LAK on r2SCAN geometries gives an In atom (bonded to 5 O and 1 H; to 6 O without the defect; 1.98 Å from the defect) at an O vacancy holding two H (charge 0; as two H on metals; the missing O was bonded to 2 In and 1 Ga; nearest metals Ga at 1.9 Å, In at 2.0 Å, In at 2.5 Å, Zn at 3.1 Å and Ga at 3.4 Å) in amorphous InGaZnO4 (cooled at 3 K/ps) (remark: such values missed their lab check, which had only other elements; a learned potential made the glass) a C_Q (e²qQ/h) of ¹¹⁵In of -147 MHz.
HSE06 on r2SCAN geometries gives an In atom (bonded to 6 O at 2.15 to 2.31 Å) in amorphous In-Ga-Zn oxide (In:Ga:Zn = 2:1:3) (defect-free, quenched sample 1) (remark: such values missed their lab check, which had only other elements; a learned potential made the glass; the sign means little, as η is near 1) a C_Q (e²qQ/h) of ¹¹⁵In of -109 MHz.
r2SCAN predicts that an In atom (bonded to 6 O; 2.66 Å from the defect) at interstitial H (charge +1; as a hydroxyl; nearest metals Zn at 2.4 Å, Ga at 2.5 Å, In at 2.6 Å, In at 2.7 Å and In at 2.7 Å) in amorphous oxide with a metal composition of In:Ga:Zn = 2:1:1 (remark: such values missed their lab check, which had only other elements; a learned potential made the glass) has a C_Q (e²qQ/h) of ¹¹⁵In of 204 MHz and a quadrupolar asymmetry of 0.45.
HSE06 on r2SCAN geometries gives an In atom (bonded to 5 O at 2.12 to 2.26 Å) in amorphous oxide with a metal composition of In:Ga:Zn = 3:1:1 (undefected host, quenched structure no. 3) (remark: such values missed their lab check, which had only other elements; a learned potential made the glass) a C_Q (e²qQ/h) of ¹¹⁵In of 173 MHz.
HSE06 on r2SCAN geometries predicts that an In atom (bonded to 6 O; 2.66 Å from the defect) at interstitial H (charge -1; as a hydroxyl; nearest metals Zn at 2.0 Å, In at 2.4 Å, In at 2.7 Å, In at 2.7 Å and In at 3.0 Å) in amorphous oxide of In and Zn in the atomic ratio 1:1 (remark: such values missed their lab check, which had only other elements; a learned potential made the glass; metals trap two of the electrons, and in HSE06 such forms are almost never as stable as charge +1) has a C_Q (e²qQ/h) of ¹¹⁵In of -197 MHz.
LAK on r2SCAN geometries predicts that an In atom (bonded to 6 O; 3.47 Å from the defect) at interstitial H (charge +1; as a hydroxyl; nearest metals In at 2.7 Å, In at 2.7 Å, In at 2.8 Å, In at 3.1 Å and In at 3.3 Å) in amorphous-phase In2O3 (remark: such values missed their lab check, which had only other elements; a learned potential made the glass; includes a lasting rearrangement of the glass) has a C_Q (e²qQ/h) of ¹¹⁵In of -312 MHz.
r2SCAN with semicore states predicts that an In atom (bonded to 5 O at 2.07 to 2.34 Å) in amorphous oxide with a metal composition of In:Ga:Zn = 3:1:2 (undefected host, quenched structure no. 6) (remark: such values missed their lab check, which had only other elements; a learned potential made the glass; the sign means little, as η is near 1) has a C_Q (e²qQ/h) of ¹¹⁵In of 204 MHz.
r2SCAN predicts that an In atom (bonded to 5 O; 3.04 Å from the defect) at interstitial H (charge -1; as a hydroxyl; nearest metals In at 2.5 Å, In at 2.6 Å, In at 2.6 Å, In at 2.7 Å and In at 3.0 Å) in amorphous oxide of In and Zn in the atomic ratio 5:1 (remark: such values missed their lab check, which had only other elements; a learned potential made the glass; it may ionize in a larger cell; metals trap two of the electrons, and in HSE06 such forms are almost never as stable as charge +1; includes a lasting rearrangement of the glass) has a C_Q (e²qQ/h) of ¹¹⁵In of 279 MHz and a quadrupolar asymmetry of 0.39.
HSE06 on r2SCAN geometries predicts that an In atom (bonded to 6 O; 3.88 Å from the defect) at interstitial H (charge -1; as a hydroxyl; nearest metals In at 2.6 Å, In at 2.6 Å, In at 2.6 Å, In at 2.8 Å and In at 3.1 Å) in amorphous In-Ga oxide (In:Ga = 3:1) (remark: such values missed their lab check, which had only other elements; a learned potential made the glass; it may ionize in a larger cell; metals trap two of the electrons, and in HSE06 such forms are almost never as stable as charge +1; includes a lasting rearrangement of the glass) has a C_Q (e²qQ/h) of ¹¹⁵In of -81 MHz.
LAK on r2SCAN geometries gives an In atom (bonded to 5 O; to 6 O without the defect; 2.02 Å from the defect) at an O vacancy (charge +2; the missing O was bonded to 2 In, 1 Ga and 1 Zn; nearest metals In at 2.0 Å, Zn at 2.2 Å, Ga at 2.3 Å, In at 2.7 Å and Zn at 3.3 Å) in amorphous oxide with a metal composition of In:Ga:Zn = 1:3:6 (remark: such values missed their lab check, which had only other elements; a learned potential made the glass; includes a lasting rearrangement of the glass) a C_Q (e²qQ/h) of ¹¹⁵In of -355 MHz.
LAK on r2SCAN geometries gives an In atom (bonded to 6 O; 3.67 Å from the defect) at interstitial H (charge -1; as H on metal; nearest metals Zn at 1.7 Å, In at 1.9 Å, In at 2.9 Å, Zn at 3.1 Å and In at 3.5 Å) in amorphous In-Ga-Zn oxide (In:Ga:Zn = 5:1:3) (remark: such values missed their lab check, which had only other elements; a learned potential made the glass; usually not the lowest form at this charge; includes a lasting rearrangement of the glass) a C_Q (e²qQ/h) of ¹¹⁵In of -114 MHz.
LAK on r2SCAN geometries predicts that an In atom (bonded to 4 O at 2.03 to 2.10 Å) in amorphous oxide with a metal composition of In:Ga:Zn = 5:1:6 (undefected host, quenched structure no. 2) (remark: such values missed their lab check, which had only other elements; a learned potential made the glass) has a C_Q (e²qQ/h) of ¹¹⁵In of -173 MHz.
LAK on r2SCAN geometries gives an In atom (bonded to 5 O; 1.79 Å from the defect) at an O vacancy holding one H (charge -1; as H on metal; the missing O was bonded to 2 In and 1 Ga; nearest metals In at 1.7 Å, In at 1.8 Å, In at 2.1 Å, In at 3.0 Å and In at 3.6 Å) in amorphous oxide with a metal composition of In:Ga:Zn = 4:1:1 (remark: such values missed their lab check, which had only other elements; a learned potential made the glass; it may ionize in a larger cell; metals trap two of the electrons, and in HSE06 such forms are almost never as stable as charge +1) a C_Q (e²qQ/h) of ¹¹⁵In of 126 MHz.
LAK on r2SCAN geometries predicts that an In atom (bonded to 6 O at 2.11 to 2.37 Å) in amorphous oxide with a metal composition of In:Ga:Zn = 4:2:3 (undefected host, quenched structure no. 3) (remark: such values missed their lab check, which had only other elements; a learned potential made the glass) has a C_Q (e²qQ/h) of ¹¹⁵In of -157 MHz.
r2SCAN predicts that an In atom (bonded to 5 O; 3.50 Å from the defect) (the higher in coupling of 2 such) at interstitial H (charge -1; as H on metal; nearest metals Zn at 1.6 Å, Zn at 1.7 Å, In at 3.0 Å, Zn at 3.3 Å and In at 3.4 Å) in amorphous oxide of In and Zn in the atomic ratio 2:1 (remark: such values missed their lab check, which had only other elements; a learned potential made the glass; usually not the lowest form at this charge) has a C_Q (e²qQ/h) of ¹¹⁵In of 281 MHz and a quadrupolar asymmetry of 0.49.
r2SCAN with semicore states gives an In atom (bonded to 6 O at 2.10 to 2.42 Å) in amorphous oxide of In and Ga in the atomic ratio 2:1 (undefected host, quenched structure no. 1) (remark: such values missed their lab check, which had only other elements; a learned potential made the glass) a C_Q (e²qQ/h) of ¹¹⁵In of 262 MHz.